Computed values

According to GFN1-xTB (tight binding), Mo3CrS4Se4 in P3m1, #156 ([11-20] axis strained uniaxially by +0.8%) (remark: doubtful: it relaxed to a cell whose proportions differ from the given one's by over 8%) has a cell volume per atom of 18.1 A^3/atom. According to LDA (VWN), a freestanding sheet of GeSSe (lattice fixed to that of SnSSe) has a calculated lowest direct bandgap of 0.653 eV.